Simulation summary

* 6-atom Fe cluster on CH₃-covered Si(111) with full coverage of one CH₃ on each top-layer Si atom, most stable structure located, not reacted with the substrate: rev-vdW-DF2 (remark: the same calculation in r2SCAN+rVV10 missed its lab check; may include a change of the surface itself; an atom lies within the surface; the lowest form lies wholly beneath the top layer; rests on an intact structure that is metastable against reacting with the surface; a cluster changed between flat and heaped in this method; the flat form may be barely stable, or a saddle; its magnetic state differs between methods; the flat form isn't level) island binding energy per atom with respect to well-separated adatoms (> 0 if bound) 0.82 eV, single-atom removal energy, referenced to an isolated adatom on the surface 1.67 eV, energy per atom relative to the bulk metal 0.88 eV, per-atom atomisation energy of the adsorbed cluster into gas-phase atoms, leaving the clean slab 4.15 eV, energy required to break up into separate 4- and 2-atom clusters on the surface 2.68 eV, energy required to break up into separate 3- and 3-atom clusters on the surface 3.36 eV
* 2H-stacked MoS₂ (P63/mmc) in which antimony substitutes for 2.08% of the sulfur atoms (impurity density 7.7×10²⁰ cm⁻³), layered bulk, periodic dopants (q = 0), undoped r2SCAN+rVV10 cell, w/o SOC: r²SCAN on r²SCAN+rVV10 geometries (remark: not checked against measurements) theoretical host E_g without dopants 1.030 eV
* hydroxyl-covered monoclinic ZrO₂(1̄11) with a bridging OH density of 4.5 × 10¹⁴ cm⁻², surface O atom (bonded to 3 Zr, and to Hf of the adsorbate; 0.9 Å below the adsorbate-free surface's top heavy atom) beside intact adsorbed HfF4, adsorbed at an areal density of 0.75/nm²: PBEsol ΔSCF on r²SCAN+rVV10 geometries (remark: its lab check passed, but had no case like this; a bond of the surface opens) binding energy E_b of the oxygen 1s level with respect to the vacuum level of the surface without adsorbates (calibrated to one measured line) 535.01 eV, O 1s BE shift from the substrate signal 0.18 eV
* O vacancy complexed with NH near the GeO₂-Ge(001) interface, z = 0.4 Å into amorphous GeO₂, with z = 0 at interface 1: HSE06 (remark: one site in one model; shallow levels aren't counted) thermodynamically stable charge state across the entire band gap of Ge 0.00 e
* amorphous oxide of Ga and Zn in the atomic ratio 1:5, O atom (neighbours Ga at 1.80 Å (which has 4 O), Ga at 1.83 Å (4 O), Zn at 2.14 Å (3 O); 3.13 Å from the defect) at interstitial H (charge -1; as H on metal; nearest metals Zn at 1.6 Å, Zn at 1.8 Å, Zn at 3.1 Å, Zn at 3.2 Å and Ga at 3.3 Å): r2SCAN (remark: not checked against measurements; a learned potential made the glass; usually not the lowest form at this charge; without the cell's charged background, about 0.2 eV higher per unit of positive charge; with the core hole its sign may differ) O 1s binding energy shift without final-state effects, relative to the O average in the defect-free film -0.10 eV, initial-state O 1s core-level binding energy shift relative to the same atom in the defect-free structure -0.41 eV
* amorphous In-Ga-Zn-O (In:Ga:Zn = 10:1:1), In atom (with a share of the trapped electrons; neighbours O at 2.17, 2.30, 2.33 and 2.58 Å; nearest metal In at 3.02 Å; 1.56 Å from the defect) at an O vacancy holding one H (charge -1; as H on metal; the missing O was bonded to 2 In and 1 Ga; nearest metals In at 1.6 Å, In at 2.1 Å, Ga at 2.4 Å, Zn at 3.6 Å and In at 3.9 Å): HSE06 ΔSCF on r²SCAN geometries (remark: not checked against measurements; a learned potential made the glass; it may ionize in a larger cell; metals trap two of the electrons, and in HSE06 such forms are almost never as stable as charge +1; without the cell's charged background, about 0.2 eV higher per unit of positive charge) In 3d core-level binding energy shift relative to the In average in the defect-free film -0.18 eV
* NbB₂ (niobium boride) (P6/mmm, No. 191), interstitial Sb (Sbᵢ) diffusion: r2SCAN local magnetic moment on Sb in the most stable configuration 0 μB, relaxation volume Ω_rel of the lowest-energy state 32.2 Å³, d_min(Sb-B) in the lowest-energy configuration 2.12 Å, d_min(Sb-Nb) in the lowest-energy configuration 2.67 Å
* NbN (P-6m2), F trapped at a vacancy of Nb, F next to 2 Nb and 4 N: RPBE on rescaled r²SCAN geometries (remark: not checked against measurements) ZPE-uncorrected E_bind(F_i–vacancy) with attraction taken as positive 2.78 eV, vacancy trap binding energy for the fluorine interstitial (attraction positive, r2SCAN ZPVE included) 2.80 eV